substitutional As on Si site 8 (7 Ti and 1 Si neighbors) in the film of the amorphous Ti0.50Si0.50/Si contact (sample 1); a tunnelling model on r2SCAN (VASP, relaxed, force limit: 0.01); log10 of the contact resistivity in Ω cm²: -9.34